AlSiGe2C3N (Pm) was studied in r2SCAN+D3(BJ)-ATM, where its formation energy per atom equals -0.24 eV/atom. ordered Pb₂CdTe₂.₅Se₀.₅ (C2/m, #12) ((001) plane strained biaxially by -1%) was studied in HSE06, where its calculated lowest direct bandgap equals 0.745 eV, its strain energy equals 1.275 meV/atom and its direction-averaged in-plane stress σip (positive for tension) equals -0.651 GPa.